DFT results

PBEsol predicts that a neutral O interstitial in NiAl (P-3m1) (54-atom cell, Al-rich) has a defect formation energy of -3.2 eV.
PET-OMat-S (machine-learned potential) gives the neutral Te self-interstitial in MnTe2S6 (C2/m) (27 atoms per supercell, pure elements as reference) (remark: doubtful: it includes the strain energy of another functional's geometry) a defect formation energy of 1.9 eV.
PBEsol predicts that a neutral Y vacancy (site 2 of 2) in YIn3 (C2/m) (36-atom cell, In-rich) has a defect formation energy of 0.4 eV.
r²SCAN gives a neutral B interstitial in Zr3N (R-3c) (32-atom cell, N-rich) a defect formation energy of -0.6 eV.
r²SCAN gives a neutral C antisite on the Si site (next to 4 Si) in Sn3Si4C3 (Cm) (30 atoms per supercell, pure elements as reference) a defect formation energy of 0.2 eV.
HSE06 gives a neutral vacant S site (site 2 of 6) in Zn7S6Se (R3m) (42 atoms per supercell, pure elements as reference) a defect formation energy of 4.0 eV.
HSE06 gives a neutral vacant O site (site 1 of 3) in ZrTi2O6 (C2) (36 atoms per supercell, pure elements as reference) (remark: doubtful: it includes the strain energy of another functional's geometry) a defect formation energy of 6.2 eV.
PBEsol predicts that the neutral Mg self-interstitial in spinel magnesium indium selenide (28 atoms per supercell, pure elements as reference) has a defect formation energy of -0.3 eV.
PBEsol gives a neutral vacant Ta site (site 2 of 3) in Ta3Nb3W2C4 (P3m1) (48 atoms per supercell, pure elements as reference) a defect formation energy of 4.7 eV.
PBEsol predicts that a neutral vacant Ni site in Y5Ni2Te (Fmmm) (32 atoms per supercell, pure elements as reference) (remark: doubtful: it relaxed to a cell whose proportions differ from the given one's by over 8%) has a defect formation energy of 1.6 eV.
MS-PBEl predicts that a neutral vanadium antisite on the Ge site in Sc2V2Ge2N (I4/mmm) (35 atoms per supercell, pure elements as reference) (remark: doubtful: it includes the strain energy of another functional's geometry) has a defect formation energy of 2.3 eV.
MACE-MPA-0+D3(BJ) (machine-learned potential) gives a neutral vacant Cl site in antarcticite (CaH12O6Cl2) (42 atoms per supercell, pure elements as reference) a defect formation energy of 2.3 eV.